Simulation summary

LaYAlGaO6 (R3), (0001) in-plane biaxial strain of +1.5% / GGA-PBE / direction-averaged hole mass m_h (harmonic mean): 1.120 m_e / ΔE vs. the undeformed cell: 5.831 meV/atom / mean in-plane stress σ_∥ (positive = tensile): 5.654 GPa
TaWMo (Fmm2), (001) in-plane biaxial strain of +1.5% / EAM (force field) / average volume per atom: 16.7 Å^3/atom